Calculated properties

Calculations on electrons in perovskite KMgF3 [Pm-3m] with HSE06 + spin-orbit coupling yield a Seebeck coefficient at 600 K (doping 1e+18 per cm³) of -498 μV/K, a Seebeck coefficient at 600 K (doping 1e+19 per cm³) of -302 μV/K and a Seebeck coefficient at 600 K (doping 1e+20 per cm³) of -127 μV/K. With r²SCAN + spin-orbit coupling, we obtain for CB electrons in Rb2KRhF6 [No. 225] a Seebeck coefficient at 600 K (doping 1e+18 per cm³) of -798 μV/K, a Seebeck coefficient at 600 K (doping 1e+19 per cm³) of -600 μV/K, a Seebeck coefficient at 600 K (doping 1e+20 per cm³) of -402 μV/K and a Seebeck coefficient at 600 K (doping 1e+21 per cm³) of -204 μV/K. Calculations on p-type carriers in Ba2InSbSe5 [No. 36] with HSE06 + spin-orbit coupling yield a Seebeck coefficient at 600 K (doping 1e+18 per cm³) of 608 μV/K, a Seebeck coefficient at 600 K (doping 1e+19 per cm³) of 410 μV/K, a Seebeck coefficient at 600 K (doping 1e+20 per cm³) of 218 μV/K and a Seebeck coefficient at 600 K (doping 1e+21 per cm³) of 49 μV/K. Calculations on electrons in SmCuPb [P63mc] with HSE06 hybrid DFT yield a Seebeck coefficient at 600 K (doping 1e+18 per cm³) of -22 μV/K, a Seebeck coefficient at 600 K (doping 1e+19 per cm³) of -22 μV/K, a Seebeck coefficient at 600 K (doping 1e+20 per cm³) of -24 μV/K and a Seebeck coefficient at 600 K (doping 1e+21 per cm³) of -27 μV/K. With HSE06 + spin-orbit coupling, we obtain for CB electrons in Ba2Ag2ZnO2Se2 [No. 64] a Seebeck coefficient at 600 K (doping 1e+18 per cm³) of -413 μV/K, a Seebeck coefficient at 600 K (doping 1e+19 per cm³) of -222 μV/K and a Seebeck coefficient at 600 K (doping 1e+20 per cm³) of -76 μV/K. Calculations on p-type carriers in perovskite zinc metagermanate [No. 62] with r²SCAN + spin-orbit coupling yield a Seebeck coefficient at 600 K (doping 1e+18 per cm³) of 810 μV/K, a Seebeck coefficient at 600 K (doping 1e+19 per cm³) of 611 μV/K, a Seebeck coefficient at 600 K (doping 1e+20 per cm³) of 414 μV/K and a Seebeck coefficient at 600 K (doping 1e+21 per cm³) of 220 μV/K. Calculations on CB electrons in Cd2P3I [No. 15] with r²SCAN + spin-orbit coupling yield a Seebeck coefficient at 600 K (doping 1e+18 per cm³) of -497 μV/K, a Seebeck coefficient at 600 K (doping 1e+19 per cm³) of -302 μV/K, a Seebeck coefficient at 600 K (doping 1e+20 per cm³) of -136 μV/K and a Seebeck coefficient at 600 K (doping 1e+21 per cm³) of -74 μV/K. Calculations on holes in Mg3WO6 [P21/c] with HSE06 + spin-orbit coupling yield a Seebeck coefficient at 600 K (doping 1e+18 per cm³) of 794 μV/K, a Seebeck coefficient at 600 K (doping 1e+19 per cm³) of 595 μV/K, a Seebeck coefficient at 600 K (doping 1e+20 per cm³) of 398 μV/K and a Seebeck coefficient at 600 K (doping 1e+21 per cm³) of 207 μV/K.